HfPdSi [Pnma], (001) slab, thickness t = 3.8 Å
functional: PBEsol
mean NN distance: 2.462 angstrom
film thickness measured between the outermost atomic centers: 2.140 angstrom
minimum atomic pair distance r_min: 2.358 angstrom

NiBiP [Pca21], (100) slab, thickness t = 12.0 Å
functional: PBEsol
mean NN distance: 2.361 angstrom
film thickness measured between the outermost atomic centers: 10.83 angstrom
minimum atomic pair distance r_min: 2.163 angstrom

Hf2Zr2Te4Se3S, sheet
functional: PBE
mean NN distance: 2.718 angstrom
thickness t measured between outermost atomic centres: 3.750 angstrom
lattice parameter along the a axis: 7.672 angstrom
b-axis length: 13.37 angstrom
average distance between S and its 3 nearest neighbours: 2.557 angstrom
average distance between Te and its 3 nearest neighbours: 2.907 angstrom

WMoSi4, (100) film, about 8 Å thick ({001} on the underlying tetragonal axes), with Ge for the outermost Si
functional: PBE
mean NN distance: 2.623 angstrom
thickness t measured between outermost atomic centres: 6.785 angstrom
shortest interatomic distance between a substituted site and the remainder of the film: 2.705 angstrom

CoNiGeSi [Pmc21], (010) slab, thickness t = 11.6 Å
functional: r2SCAN
mean NN distance: 2.263 angstrom
film thickness measured between the outermost atomic centers: 10.34 angstrom
minimum atomic pair distance r_min: 2.212 angstrom

TiWMoNi [F-43m], (110) slab, thickness t = 8.7 Å
functional: PBE
mean NN distance: 2.587 angstrom
film thickness measured between the outermost atomic centers: 6.562 angstrom
minimum atomic pair distance r_min: 2.526 angstrom

Mn2As [P4/nmm], (100) surface, 7.1 Å film
functional: PBEsol
mean NN distance: 2.420 angstrom
film thickness measured between the outermost atomic centers: 5.556 angstrom
minimum atomic pair distance r_min: 2.397 angstrom

Al3InP2Sb2 [Cm], (010) surface, 10.6 Å film
functional: PBE
mean NN distance: 2.467 angstrom
film thickness measured between the outermost atomic centers: 9.289 angstrom
minimum atomic pair distance r_min: 2.319 angstrom

ordered Mg0.5Zn0.5Se [R3m], (11-20) slab, thickness t = 6.1 Å
functional: LDA
mean NN distance: 2.401 angstrom
film thickness measured between the outermost atomic centers: 4.432 angstrom
minimum atomic pair distance r_min: 2.339 angstrom

Y2C2IBr [Cm], sheet, layer number N = 1
functional: PBE+D3(BJ)
mean NN distance: 2.209 angstrom
thickness t measured between outermost atomic centres: 6.828 angstrom
lattice parameter along the a axis: 3.803 angstrom
b-axis length: 7.042 angstrom

YNi2Si2 [I4/mmm], (100) slab, thickness t = 5.9 Å
functional: PBEsol
mean NN distance: 2.369 angstrom
film thickness measured between the outermost atomic centers: 4.128 angstrom
minimum atomic pair distance r_min: 2.190 angstrom

HfZrN2 [P4/mmm], (110) surface, 11.3 Å film
functional: PBEsol
mean NN distance: 2.216 angstrom
film thickness measured between the outermost atomic centers: 9.246 angstrom
minimum atomic pair distance r_min: 2.142 angstrom